Calculated properties

Rh3IrZn4 [P4/mmm] / r2SCAN / colour CIELAB (L*): 72 / colour CIELAB (a*): 0.00 / colour CIELAB (b*): -6 / colour CIELAB (C*): 6
Sc6Rh5Al [Immm] / r2SCAN / colour CIELAB (L*): 69 / colour CIELAB (a*): 8 / colour CIELAB (b*): 10 / colour CIELAB (C*): 13